Calculated properties

Q: What does HSE06 ΔSCF on r2SCAN+rVV10 geometries give for a surface Hf atom (bonded to 5 O and 2 F, and to O of the adsorbate; 1.4 Å below the adsorbate-free surface's top heavy atom) beside reacted hexafluoroacetylacetone (enol) (split into C5HF6O2 (on Hf) and H (on O)) on fluorinated m-HfO$_{2}$(001) with 7.6 bridging F/nm² (0.95 nm⁻² coverage) (remark: its lab check passed, but had no case like this; one of several forms of this termination; the surface is metastable, as it has a lower form; other products may be lower; less sure for a transition metal in a compound)?
A: The core-level Hf 4f7/2 binding-energy shift (relative to the substrate's own line) is 0.82 eV.